First-principles data

silicon on the carbon site near the interface of nitrided SiO<sub>2</sub> on 4H-SiC(11-20), 5.3 Å into the 4H-SiC from interface 2, at a site bonded to 4 Si / HISS (remark: one site in one model; one charge is only metastable; the same calculation in HSE06 missed its lab check) / E(+2/+1) − E<sub>V</sub> in terms of the 4H-SiC valence band edge: -0.09 eV
interstitial C near the interface of Al2O3 on 4H-SiC(0001), 1.0 Å into the amorphous Al2O3 from interface 1, the Si face, (0001), of 4H-SiC against Al2O3, bonded to 1 O + 1 Si at charge +2, bonded to 1 Al + 1 H + 1 O + 1 Si at charge -2 / r²SCAN (remark: one site in one model; includes a wider rearrangement of the stack; the same calculation in HSE06 missed its lab check) / E(+2/+1) − E<sub>V</sub> in terms of the 4H-SiC valence band edge: 0.63 eV / E(+1/0) − E<sub>V</sub> in terms of the 4H-SiC valence band edge: 1.26 eV